Calculated properties

[HSE06-D3(BJ)//r²SCAN+rVV10] non-crystalline Si3N4 with surface concentrations [NH2] = 4.3 nm⁻² and [NH] = 4.3 nm⁻², etch step (*N)3Si(OH) + H2O(g) → (*N)2Si(OH)2 + *NH (H2O breaking the Si-N back bond), cleavage of the 1.77 Å bond of the Si initially coordinated by O at 1.65 Å and N at 1.74, 1.75 and 1.77 Å, cell area 1.16 nm² (remark: r2SCAN+rVV10 missed its lab check on barriers; a lower path may exist; its edge-sharing tetrahedra may be unusually reactive; one patch of a glass that a learned potential made; one site of one small amorphous model; the surface is metastable, as it has a lower form): energy barrier from the adsorbed reactants to the transition state = 2.33 eV, energy of the transition state with respect to the infinitely separated reactants = 1.72 eV, Ea,rev = 1.01 eV
[rev-vdW-DF2//r²SCAN+rVV10] (2×1)-reconstructed Ge(100) surface with each dimer atom capped by a single H, etch step (*Ge)2(*GeH)Ge(OH) + H2O(g) + NH3(g) → (*Ge)2Ge(OH)2 + *GeH2 + NH3(g) (H2O breaking the Ge-Ge dimer bond, with NH3 as the proton's relay), in-plane cell area of 1.28 nm² (remark: r2SCAN+rVV10 missed its lab check on barriers; a higher saddle may lie on the way; other bonds change too; the saddle covers only part of the step): energy barrier from the adsorbed reactants to the transition state = 0.91 eV, energy of the transition state with respect to the infinitely separated reactants = -0.05 eV, reverse barrier height measured from the adsorbed product state = 0.60 eV
[RPBE//r²SCAN+rVV10] SiO2(101) surface (α-cristobalite) bearing 4.9 OH/nm² as single silanols, reaction O-H* + SbCl3 → O-SbCl2* + HCl (first ligand exchange), surface supercell of 1.63 nm² (remark: r2SCAN+rVV10 missed its lab check on barriers): Ea,fwd, largest local-minimum-to-saddle rise = 0.85 eV, ETS − E(separated reactants) = 0.93 eV, ΔE‡_rev, largest rise from a minimum to a saddle = 0.10 eV, overall barrier height, largest energy difference between any state and a later, higher one, counting desorption = 0.93 eV
[HSE06-D3(BJ)//r²SCAN+rVV10] hydrogen-terminated silicon (110) with one Si-H bond per top-layer atom, etch step Cl2(g) → Cl (held as an anion, near the surface but with no covalent bond to it) + Cl (on the site's neighbour Si), with the surface's Si-Si parted, and Si-H formed (the first reaction of Cl2 near the Si-Si chain bond of (*Si)(*SiH)2SiH), in-plane cell area of 1.25 nm² (remark: r2SCAN+rVV10 missed its lab check on barriers; a lower path may exist; another bond may react more easily; the path was followed in a higher electronic state): energy barrier from the adsorbed reactants to the transition state = 1.00 eV, energy of the transition state with respect to the infinitely separated reactants = 0.81 eV, Ea,rev = 0.37 eV, overall energy barrier (largest rise from any state to a later one) = 1.00 eV
[rev-vdW-DF2 on r²SCAN+rVV10 geometries] hydrogenated amorphous silicon, with 10% H (modelled as H12Si108), reaction Si-H + HCl → Si-Cl + H2 of one molecule with one Si-H bond, mean over 3 typical bonds (remark: barely checked against measurements; a learned potential made the glass; probably about 0.2 eV too low, to judge by coupled cluster on molecules): Ea (from the molecule's lowest state next to the bond) = 0.13 eV
[rev-vdW-DF2//r²SCAN+rVV10] bare Al2O3(0001) (α phase), reaction SiCl3* → SiCl2* + Cl* (further dissociation; following Si2Cl6 → SiCl3* + SiCl3*; the grafted Si is bonded to one O of the surface; SiCl3 = trichlorosilyl), surface supercell of 1.37 nm² (remark: not checked against measurements): activation energy from the start of the reaction path = 0.10 eV, Ea,rev = 0.00 eV